Computed values

Compound & Space group & System & Method & Result \\
\hline
Ge$_2$Se$_3$ & R-3m, no. 166 & substitutional phosphorus impurity at the selenium site (PSe) (6-fold site), 1 out of 21 & vdW-DF3-opt2 & density of states within about 0.4 eV of the Fermi level 0.416 states/eV per atom \\
ordered AgInS$_{1.5}$Te$_{0.5}$ & C2, no. 5 & - & HISS & calculated widest gap near the Fermi level 1.768 eV; calculated gap between filled and empty levels 1.768 eV \\